DFT results

| formula | system | method | remark | segregation energy ΔE_seg from the energetically preferred site in bulk RuAl (negative = attractive) [eV] |
|---|---|---|---|---|
| interstitially O-doped asymmetric Σ75 52.2° (3 -4 0)/(2 -11 10) GB of CsCl-type RuAl | site ranked 66 of 127 by stability with a machine-learned interatomic potential (1 = most stable), 0.75 solute atoms/nm² | r2SCAN | not checked against measurements | 0.20 |